Calculated properties

monoclinic HfO2, titanium–aluminum defect pair (Ti_Hf–Al_Hf), charge 0, spin 1/2, about C1 symmetry, nucleus: O with 1 Ti at 1.89 Å and 2 Hf at 2.12 to 2.21 Å, 2.65 Å from the atom with the most spin; PBEsol on HSE06 geometries (remark: a lower, rearranged state exists; the sign means little, as η is near 1); CQ(¹⁷O) 1.78 MHz
α-Al2O3 (R-3c), substitutional osmium on the aluminum site, charge -2, spin 1/2, about C1 symmetry, nucleus: O with 4 Al at 1.84 to 2.01 Å, 3.2 Å from the atom with the most spin; r2SCAN on HSE06 geometries (remark: this charge is never the stable one); CQ(¹⁷O) 1.95 MHz; spin density integrated over the atom's Voronoi cell 0.007 electrons